First-principles data

compound  symmetry  case  theory  remark  result
4H-SiC  -  arsenic replacing silicon, polytype 4H, cubic (k) Si site, charge state +1, direction-averaged, carrier scattering of phonons omitted  r²SCAN + T-matrix and Boltzmann transport  this method missed its lab check on dopants that give free carriers; the defect's scattering is probably a little low  critical defect density nc for a 10% loss of lattice thermal conductivity (LTC) at 300 K 6.5e+18 per cm³; critical defect density nc for a 50% loss of lattice thermal conductivity (LTC) at 300 K 1.2e+20 per cm³
alpha-BeO  -  carbon replacing beryllium, C relaxed into a vacancy–C_i-like complex with q = -4, phonon–electron scattering omitted, directional avg.  HSE06 (partly with r²SCAN force constants) + T-matrix and Boltzmann transport  the same calculation in r2SCAN missed its lab check on dopants that give free carriers; the defect's scattering is probably a little low  critical defect density nc for a 10% loss of lattice thermal conductivity (LTC) at 300 K 2.6e+18 per cm³; critical defect density nc for a 50% loss of lattice thermal conductivity (LTC) at 300 K 2.7e+19 per cm³
cubic diamond (C)  -  nitrogen interstitial, electrically neutral, paramagnetic with 1 unpaired e⁻  PBEsol (partly with r²SCAN force constants) + T-matrix and Boltzmann transport  the same calculation in r2SCAN missed its lab check; leaves out scattering by the defect's spin or reorientation; from a small supercell, whose images affect the defect strongly  critical defect density nc for a 10% loss of lattice thermal conductivity (LTC) at 300 K 2.7e+18 per cm³; critical defect density nc for a 50% loss of lattice thermal conductivity (LTC) at 300 K 4.1e+19 per cm³
w-AlN  -  potassium replacing aluminum, q = -2, w/o free-carrier scattering, directional avg.  r²SCAN + T-matrix and Boltzmann transport  this method missed its lab check on dopants that give free carriers; the defect's scattering is probably a little low  critical defect density nc for a 10% loss of lattice thermal conductivity (LTC) at 300 K 2.5e+18 per cm³; critical defect density nc for a 50% loss of lattice thermal conductivity (LTC) at 300 K 4.4e+19 per cm³
cassiterite (SnO2)  -  iron replacing tin, q = +1, S = 3/2, without phonon–carrier scattering, orientational average  HSE06 (partly with r²SCAN force constants) + T-matrix and Boltzmann transport  the same calculation in r2SCAN missed its lab check on dopants that give free carriers; the defect's scattering is probably a little low; leaves out scattering by the defect's spin or reorientation; the change in the bonds probably reaches beyond the atoms calculated  critical defect density nc for a 10% loss of lattice thermal conductivity (LTC) at 300 K 4e+19 per cm³; critical defect density nc for a 50% loss of lattice thermal conductivity (LTC) at 300 K 6.3e+20 per cm³
diamond cubic Si  Fd-3m  interstitial Ni, neutral  HSE06 (partly with r²SCAN force constants) + T-matrix and Boltzmann transport  the same calculation in r2SCAN missed its lab check; rough, as an atom is too loosely held to be harmonic  critical defect density nc for a 10% loss of lattice thermal conductivity (LTC) at 300 K 5.3e+18 per cm³; critical defect density nc for a 50% loss of lattice thermal conductivity (LTC) at 300 K 8.3e+19 per cm³
zinc-blende GaP  #216  molybdenum replacing gallium, q = -1, no scattering by free electrons or holes  HSE06 (partly with r²SCAN force constants) + T-matrix and Boltzmann transport  the same calculation in r2SCAN missed its lab check on dopants that give free carriers; the defect's scattering is probably a little low; from a small supercell, whose images affect the defect strongly  critical defect density nc for a 10% loss of lattice thermal conductivity (LTC) at 300 K 2.8e+19 per cm³; critical defect density nc for a 50% loss of lattice thermal conductivity (LTC) at 300 K 4.1e+20 per cm³
zinc-blende InAs  -  tellurium replacing arsenic, q = +1, no scattering by free electrons or holes  r²SCAN + T-matrix and Boltzmann transport  this method missed its lab check on dopants that give free carriers; the defect's scattering is probably a little low; the host's gap nearly or wholly closes in this functional  critical defect density nc for a 10% loss of lattice thermal conductivity (LTC) at 300 K 2.1e+19 per cm³; critical defect density nc for a 50% loss of lattice thermal conductivity (LTC) at 300 K 4.4e+20 per cm³
α-GaN  -  phosphorus replacing nitrogen, defect charge q = 0, orientation-averaged  HSE06 (partly with r²SCAN force constants) + T-matrix and Boltzmann transport  the same calculation in r2SCAN missed its lab check  critical defect density nc for a 10% loss of lattice thermal conductivity (LTC) at 300 K 1.8e+19 per cm³; critical defect density nc for a 50% loss of lattice thermal conductivity (LTC) at 300 K 3.2e+20 per cm³
Ge-I  -  substitutional gallium, q = -1, no scattering by free electrons or holes  HSE06 (partly with r²SCAN force constants) + T-matrix and Boltzmann transport  the same calculation in r2SCAN missed its lab check on dopants that give free carriers  critical defect density nc for a 10% loss of lattice thermal conductivity (LTC) at 300 K 1.7e+20 per cm³
bixbyite In2O3  Ia-3  Co on In's site, S6-symmetric In site, neutral  r²SCAN + T-matrix and Boltzmann transport  this method missed its lab check  critical defect density nc for a 10% loss of lattice thermal conductivity (LTC) at 300 K 2.2e+20 per cm³
ZnInGaO4  R3m  interstitial Mg, ordered model, charge +2, no free-carrier scattering, averaged over directions  r²SCAN + T-matrix and Boltzmann transport  this method missed its lab check on dopants that give free carriers; the defect's scattering is probably a little low; the real, disordered material conducts heat much less well  critical defect density nc for a 10% loss of lattice thermal conductivity (LTC) at 300 K 3.1e+19 per cm³; critical defect density nc for a 50% loss of lattice thermal conductivity (LTC) at 300 K 8e+20 per cm³
monoclinic HfO2  -  niobium replacing hafnium, q = +1, w/o free-carrier scattering, directional avg.  r²SCAN + T-matrix and Boltzmann transport  this method missed its lab check on dopants that give free carriers; the defect's scattering is probably a little low; the host's anharmonic force constants fit less well than usual  critical defect density nc for a 10% loss of lattice thermal conductivity (LTC) at 300 K 2.4e+20 per cm³
β-Ga2O3  -  lithium replacing gallium, tetrahedrally coordinated Ga site, q = -2, without scattering by free carriers, orientation-averaged  PBEsol (partly with r²SCAN force constants) + T-matrix and Boltzmann transport  the same calculation in r2SCAN missed its lab check on dopants that give free carriers; the defect's scattering is probably a little low; the change in the bonds probably reaches beyond the atoms calculated  critical defect density nc for a 10% loss of lattice thermal conductivity (LTC) at 300 K 8.1e+19 per cm³
zinc-blende InP  F-43m  Ru on In's site, charge +1, no free-carrier scattering  PBEsol (partly with r²SCAN force constants) + T-matrix and Boltzmann transport  the same calculation in r2SCAN missed its lab check on dopants that give free carriers; the defect's scattering is probably a little low; from a small supercell, whose images affect the defect strongly  critical defect density nc for a 10% loss of lattice thermal conductivity (LTC) at 300 K 7.5e+18 per cm³; critical defect density nc for a 50% loss of lattice thermal conductivity (LTC) at 300 K 1.3e+20 per cm³
periclase (MgO)  -  hydrogen interstitial, q = -1, no scattering by free electrons or holes  PBEsol (partly with r²SCAN force constants) + T-matrix and Boltzmann transport  the same calculation in r2SCAN missed its lab check on dopants that give free carriers; the defect's scattering is probably a little low  critical defect density nc for a 10% loss of lattice thermal conductivity (LTC) at 300 K 3e+19 per cm³; critical defect density nc for a 50% loss of lattice thermal conductivity (LTC) at 300 K 4.3e+20 per cm³
wurtzite ZnO  -  molybdenum replacing zinc, q = +4, w/o free-carrier scattering, directional avg.  HSE06 (partly with r²SCAN force constants) + T-matrix and Boltzmann transport  the same calculation in r2SCAN missed its lab check on dopants that give free carriers; the defect's scattering is probably a little low; the change in the bonds probably reaches beyond the atoms calculated; rough, as an atom is too loosely held to be harmonic  critical defect density nc for a 10% loss of lattice thermal conductivity (LTC) at 300 K 1.9e+18 per cm³; critical defect density nc for a 50% loss of lattice thermal conductivity (LTC) at 300 K 3.8e+19 per cm³
ZB GaAs  -  bismuth replacing gallium, neutral charge state  PBEsol (partly with r²SCAN force constants) + T-matrix and Boltzmann transport  the same calculation in r2SCAN missed its lab check; from a small supercell, whose images affect the defect strongly  critical defect density nc for a 10% loss of lattice thermal conductivity (LTC) at 300 K 3.1e+18 per cm³; critical defect density nc for a 50% loss of lattice thermal conductivity (LTC) at 300 K 7.6e+19 per cm³
cubic BAs  -  silicon interstitial, q = +2, no scattering by free electrons or holes  PBEsol (partly with r²SCAN force constants) + T-matrix and Boltzmann transport  the same calculation in r2SCAN missed its lab check on dopants that give free carriers; from a small supercell, whose images affect the defect strongly  critical defect density nc for a 10% loss of lattice thermal conductivity (LTC) at 300 K 3.3e+17 per cm³; critical defect density nc for a 50% loss of lattice thermal conductivity (LTC) at 300 K 3.7e+18 per cm³